* orthorhombic Ti2CoNi (Amm2): r2SCAN average nearest-neighbor distance around Ni (CN = 11) 2.613 Å
* monoclinic Pt2CoNiAl6 (Pm): r2SCAN average nearest-neighbor distance around Ni (CN = 11) 2.577 Å, average nearest-neighbor distance around Co (CN = 11) 2.564 Å